Simulation summary

crystal & system & method & remark & result \\
\hline
CH3 adsorbed on Si-terminated CoSi2(111) precovered with 5.4 CH3 per nm² & 1.12 nm² cell & rev-vdW-DF2 & the surface itself rearranges; the layer rearranges into a lower form than its reference & net Bader charge on the adsorbate -0.64 e; work function change on adsorption -0.04 eV; highest harmonic wavenumber of the adsorbate 3032 cm-1 \\
CH3CH2OH adsorbed on Rh(111) precovered with 3.0 CH2CHCH2 per nm² & 1.01 nm² cell & rev-vdW-DF2 & - & net Bader charge on the adsorbate -0.08 e; work function change on adsorption 0.19 eV; highest harmonic wavenumber of the adsorbate 3289 cm-1 \\
Si$_{3}$H$_{8}$* on Si-terminated C54-TiSi$_{2}$(111) precovered by I* at 5.9 nm⁻² & lateral cell area: 1.36 nm² & rev-vdW-DF2 & it may split as it lands; the layer has a lower arrangement that the search missed & net Bader charge on the adsorbate -0.03 e; work function change on adsorption 0.03 eV; highest harmonic wavenumber of the adsorbate 2154 cm-1 \\
CH$_{2}$ adsorbed on the Mo(110) surface precovered with 1.8 × 10^14 CH$_{2}$CHCHCH$_{2}$/cm² & lateral cell area: 1.12 nm² & rev-vdW-DF2 & the layer has a lower arrangement that the search missed & net Bader charge on the adsorbate -0.83 e; work function change on adsorption -0.13 eV; highest harmonic wavenumber of the adsorbate 2937 cm-1 \\
SiCl$_{4}$* on Si-terminated NiSi$_{2}$(111) precovered with 15.6 Si*/nm² & lateral cell area: 1.15 nm² & rev-vdW-DF2 & - & net Bader charge on the adsorbate -0.05 e; work function change on adsorption -0.13 eV; highest harmonic wavenumber of the adsorbate 593 cm-1 \\
CH$_{3}$CHOH adsorbed on the Ru(0001) surface precovered with 4.9 × 10^14 C$_{2}$H$_{5}$/cm² & lateral cell area: 1.02 nm² & rev-vdW-DF2 & the layer has a lower arrangement that the search missed; the search may have missed a lower arrangement of the layer & net Bader charge on the adsorbate -0.28 e; work function change on adsorption -0.25 eV; highest harmonic wavenumber of the adsorbate 3599 cm-1 \\
cyclo-CCCH$_{2}$CH$_{2}$CCH(O)CH$_{2}$CH$_{2}$ adsorbed on Ir(100) & - & rev-vdW-DF2 & - & net Bader charge on the adsorbate -0.86 e; work function change on adsorption (one adsorbate per 1.19 nm²) -1.17 eV; highest harmonic wavenumber of the adsorbate 2992 cm-1 \\
AlI$_{3}$ on Al/Rh-terminated RhAl(110) with 3.0 preadsorbed PF$_{3}$ per nm² & lateral cell area: 1.01 nm² & rev-vdW-DF2 & a bond is so stretched that an adsorbate may be little more than its pieces; an adsorbed state may be short-lived; it may split as it lands & net Bader charge on the adsorbate 0.28 e; work function change on adsorption -0.13 eV; highest harmonic wavenumber of the adsorbate 418 cm-1 \\
adsorption of SiHCl$_{3}$ on bare hexagonal La$_{2}$O$_{3}$(0001) & non-dissociative adsorption, θ = 0.83 nm⁻² & r²SCAN+rVV10 & at best metastable, as a reacted form is lower in r2SCAN+rVV10 & net Bader charge on the adsorbate 0.01 e; vacuum level shift on adsorption 1.48 eV \\